* gas-phase reaction Hdmap → CH3N(CH3)CH2CHCH2 + H2O, Hdmap: 1-dimethylamino-2-propanol: rev-vdW-DF2//PBE0-D3(BJ) (remark: not checked against measurements) reaction enthalpy ΔrH at T = 298 K 67.5 kJ/mol
* freestanding (110)-oriented film of rocksalt MgO (Fm-3m, 10 cation layers thick), 2×2 supercell, 5 H2O adsorbed on each surface per 50 Å² cell: r²SCAN+rVV10 (remark: not checked against measurements; some molecules are loosely bound and turn easily; sensitive to the arrangement of H; the k-mesh can miss a band edge) average ionization potential of the two surfaces 6.70 eV, electron affinity referenced to the mean vacuum level of the two surfaces 1.45 eV, calculated band gap (counting any surface states) 5.25 eV
* orthorhombic NiSi (#62), interstitial gallium diffusion, lattice constants ordered as b < a < c: r2SCAN Bader charge on Ga in the most stable configuration 0.39 e, μ(Ga) in the lowest-energy state 0.0 μ_B, relaxation volume in the lowest-energy state 20.7 Å3, d_min(Ga-Ni) in the lowest-energy configuration 2.38 Å, d_min(Ga-Si) in the lowest-energy configuration 2.44 Å
* MoH2Cp2 adsorbed on Mo(110) precovered with 11.4 NH per nm², 1.75 nm² cell: optB88-vdW//rev-vdW-DF2 (remark: the same calculation in rev-vdW-DF2 missed its lab check on clean surfaces; it may split as it lands; an adsorbed state may be short-lived; it binds differently on the clean surface) adsorption energy penalty vs. the clean surface (positive = weaker binding) 1.87 eV
* single gas-phase pair of neutral C and W atoms, lowest electronic state found, unrestricted calculation: scalar-relativistic ωB97M-V (remark: unlike r2SCAN's) net number of unpaired electrons at 0.6 Å 0.00
* Al(CH3)2 adsorbed on the Al/Sc termination of Al3Sc(111): r²SCAN+rVV10//rev-vdW-DF2 (remark: the same calculation in rev-vdW-DF2 missed its lab check) E_f [reference phases: Al(s), CH4(g), H2(g)] 0.33 eV
* Ti(C5Me5)(OMe)3 adsorbed on hydroxylated α-Al2O3(0001), with 15.3 bridging OH per nm², non-dissociative adsorption, θ = 0.73 nm⁻²: rev-vdW-DF2//r²SCAN+rVV10 (remark: not checked against measurements) adsorption energy, negative when adsorption is favourable -0.96 eV
* aqueous species Ga(C2H4N4)(OH)(H2O)4²⁺, octahedral, singlet, ligand bound by 1 ring N, protonated at ring N; ligand, in any protonation state: 3-amino-1,2,4-triazole: ωB97M-V/SMD//B3LYP-D4 with 12 explicit outer waters total intrinsic atomic orbital (IAO) charge on the outer waters 0.58 e
* gaseous RhH(PF3)4, name: hydridotetrakis(trifluorophosphine)rhodium: binary-encounter-Bethe (BEB) theory on Hartree-Fock orbitals with an ωB97M-V threshold (remark: not checked against measurements; Hartree-Fock's electronic state may differ from DFT's) maximum total electron-impact ionization cross section 24.0 Å², electron energy at the peak of the ionisation cross section 112 eV
* orthorhombic Ni5Al3 (#65), with b the longer of the a and b axes: PBEsol + Boltzmann transport (remark: the same calculation in r2SCAN missed its lab check) ρph along the a axis at 673 K 28.4 μΩ-cm, b-axis phonon-limited resistivity at 673 K 44.1 μΩ-cm, c-axis phonon-limited resistivity at 673 K 27.6 μΩ-cm, ρph,avg at 673 K (average over directions) 31.9 μΩ-cm
* β-Si3N4, nitrogen–silicon divacancy, N site surrounded by 3 Si atoms averaging 1.73 Å away, m_tot(q = -2) = 1 μB, m_tot(q = -3) = 0 μB: r²SCAN + one-dimensional multiphonon theory with HSE06 coupling (remark: one charge is never the lowest (negative U); from an extrapolated curve; other routes probably dominate; such values missed their lab check badly, and real capture can be far faster) direct nonradiative multiphonon hole capture cross section at room temperature, initial charge state -3 3.4e-19 cm²
* the gas-phase dissociation SnEt2Cl⁻ → SnEtCl⁻ + C2H5: ωB97M-V//ωB97X-D3(BJ) (remark: not checked against measurements) dissociation energy at 0 K 2.31 eV